Task: estimate the DFT (r2SCAN) result for Cd1 Mg1 Te6 Zn4 (P3m1).
Answer: calculated smallest direct gap 1.480 eV

Task: estimate the SevenNet-l3i5 (machine-learned potential) result for Pb2ZnSn3S6 (C2/m).
Answer: bulk modulus 23 GPa

Task: estimate the WC result for Al1 Mn1 Sn1 (P4₂/mmc).
Answer: density of states within about 0.2 eV of the Fermi level 0.672 states/eV per atom, spin polarisation near the Fermi level 0.66 % and largest spin moment on one atom 1.602 μB

Task: estimate the MACE-MPA-0 (machine-learned potential) result for O6 Sb1 Sc1 Zn2 (R3) (under uniaxial strain of +2.4% in the [0001] direction).
Answer: energy relative to the unstrained cell 3.692 meV/atom and uniaxial stress, positive in tension 4.269 GPa